- HgZn2S3 (space group R3m), Cu substituting for Zn (site 1 of 2), 1 in 8: DFT (PBEsol) (remark: doubtful) net spin moment of the cell 0.382 μB, largest spin moment on one atom 0.094 μB
- InSeO3F (100) (space group P2_1/m, monoclinic), film 8.4 angstroms in thickness: r2SCAN meta-GGA surface energy 0.48 J/m2
- Zr4CuSe4S4 (space group F-43m, cubic): r²SCAN+SOC density of states within about 0.4 eV of the Fermi level 0.305 states/eV per atom
- Hf2Ni2Sn (100) (space group P4_2/mnm, tetragonal), film 14.0 angstroms in thickness: DFT (PBEsol) work function 3.90 eV
- AgSnBi (space group F-43m, cubic): r2SCAN meta-GGA formation energy 0.13 eV/atom
- Cu2GeO3 (space group Cc, monoclinic), Si dopant on a Ge site, 16.7% Si doping: HSE06 hybrid DFT calculated widest gap near the Fermi level 1.804 eV, calculated gap between filled and empty levels 1.804 eV
- MgFeAlO4 (space group Imma, orthorhombic): DFT (PBEsol) (remark: not the ground state) lattice constant a 5.768 Å, lattice constant b 5.819 Å, lattice constant c 8.248 Å, density 4.106 g/cm³, mean distance to the nearest neighbour 1.916 Å, mean distance from Fe to its 4 nearest neighbours 1.903 Å
- rutile vanadium dioxide, Sn dopant on a vanadium site, 1 out of 8: HSE06 hybrid DFT (remark: doubtful: it includes the strain energy of another functional's geometry) substitution energy 2.40 eV
- alpha-cristobalite germanium dioxide (001), film 10.8 angstroms in thickness: HSE06 hybrid DFT electron affinity 5.24 eV
- WMoSe2Te2, neutral W-on-Mo antisite defect in a sheet, 36-atom simulation cell, with respect to the elemental phases: HSE06 hybrid DFT formation energy 0.53 eV
- FGT (space group P6_3/mmc, hexagonal): rVV10 volume 19.9 Å³/atom
- Pd3Cu3Ga2 (space group Pmmm, orthorhombic), neutral Cu vacancy (next to 4 Cu, 4 Ga and 4 Pd), 32-atom simulation cell, with respect to the elemental phases: DFT (PBEsol) formation energy 0.80 eV